Calculated properties

| Crystal | Space group | Method | Result | experiment |
|---|---|---|---|---|
| CaBeGe | I41md | r²SCAN | density ρ 3.51 g cm⁻³; ΔE vs. competing phases 85 meV atom⁻¹; E_coh 3.68 eV per atom; N(E_F) 0.32 per eV per atom | - |
| PtBiSb | P2_13 | r2SCAN+rVV10 | density ρ 12.11 g cm⁻³; ΔE vs. competing phases 10 meV atom⁻¹; E_coh 4.21 eV per atom; N(E_F) 0.171 per eV per atom | - |
| PbHg3Ti4O12 | Im-3 | r2SCAN+rVV10 | density ρ 8.64 g cm⁻³; E_coh 5.23 eV per atom | - |
| TiRuIrAl | F-43m | r²SCAN | density ρ 10.98 g cm⁻³; ΔE vs. competing phases -115 meV atom⁻¹; E_coh 6.51 eV per atom | - |
| K2Te | P4_2/mnm | r²SCAN | density ρ 2.07 g cm⁻³; E_coh 2.44 eV per atom | K2Te (Fm-3m): cohesive energy = 2.52 eV per atom (heats of formation); K2Te (fluorite, Fm-3m): density = 2.52 g/cm³ (pycnometric) |
| Ga2Ge2O7 | P2/m | r²SCAN | density ρ 5.92 g cm⁻³; ΔE vs. competing phases 12 meV atom⁻¹; E_coh 4.96 eV per atom | - |
| (ClO2)PF6 | C2/c | r2SCAN+rVV10 | density ρ 2.81 g cm⁻³; ΔE vs. competing phases -9 meV atom⁻¹; E_coh 3.43 eV per atom | - |
| OF2 | Imm2 | r2SCAN+rVV10 | density ρ 2.14 g cm⁻³; ΔE vs. competing phases 90 meV atom⁻¹; E_coh 1.52 eV per atom | - |